With DFT-HSE06, we obtain for N$_{O}$–H$_{i}$ in monoclinic ZrO$_{2}$ (charge +1, spin 1/2, on the O site with 3 Zr at a mean 2.09 Å, about C1 symmetry, nucleus: Zr with 6 O at 2.10 to 2.22 Å, 1 N at 2.22 Å and 1 H at 2.38 Å, 2.22 Å from the atom with the most spin) (remark: this charge is never the stable one; the sign means little, as η is near 1) a quadrupole coupling eQVzz/h of ⁹¹Zr of 15.1 MHz and a field-gradient asymmetry η of 0.93.